* Sc3CoIn (P63/mmc), (10-10) surface, 17.7 Å film: GAM work function φ 3.2 eV
* Ir3Rh (Pm-3m), (111) surface, 8.8 Å film: DFT (PBEsol) (remark: doubtful) D(E) averaged from about 0.2 eV below to about 0.2 eV above E_F 1.137 states/eV per atom